When Li on the Al site in AlIn₃As₄ [P4̄3m] (ordered phase of the alloy) is calculated with r2SCAN+rVV10 with HSE06 band edges (remark: a further charge may be stable), the maximum stable charge state, q_max is -1 e and the lowest stable defect charge state is -2 e.
When N-substituted o-HfO₂ (Pca2₁, polar) with N on 3.12% of anion sites and compensating vacancies on 1.56% of O sites ((111) film at 0% biaxial strain (Hf₃₂O₆₁N₂ cell), homogeneous reversal with exchange of polar and spacer layer roles) is calculated with DFT-PBEsol (remark: not checked against measurements), the ΔE between final and initial polarization states, E_final − E_initial, with dopants kept on their original sites is 33.6 meV per formula unit and the spontaneous polarisation along c, taken as half the switched charge is 52.1 μC/cm2.